Formula & Symmetry & Case & Functional & Remark & Initial-state Ga 2p core-level binding-energy shift relative to the perfect crystal, averaged over 4 atoms 3.3 Å from the defect center [eV] & Ga 2p E$_{B}$(defective) − E$_{B}$(pristine) in the initial-state picture for an atom 4.4 Å from the defect centre [eV] & Initial-state Ga 2p core-level binding-energy shift relative to the perfect crystal, averaged over 3 atoms 5.1 Å from the defect center [eV] & Initial-state Ga 2p core-level binding-energy shift relative to the perfect crystal, averaged over 2 atoms 5.9 Å from the defect center [eV] \\
\hline
zinc-blende GaAs & F-43m & Mg on Ga's site next to interstitial Li, charge 0 & r²SCAN & such values missed their lab check, which had only other elements; one k-point can split like atoms by about 0.3 eV & 0.06 & 0.15 & -0.12 & 0.15 \\